PBEsol run on hexagonal CoSi [P63/mmc] finished: atomic volume = 14 A^3/atom
TPSS run on Hf2ZrCN2 [P-3m1] (remark: doubtful: it includes the strain energy of another functional's geometry) finished: ΔEf = -1.6 eV atom⁻¹
r²SCAN run on fluorite-type CoSi2 [Fm-3m], +2.4% axial strain in the [111] direction finished: lowest zone-center optical phonon frequency (negative if imaginary) = 321.5 1/cm
GW (G0W0 from PBE) run on SnGeO4 [I41/a] finished: calculated electronic band gap = 2.4 eV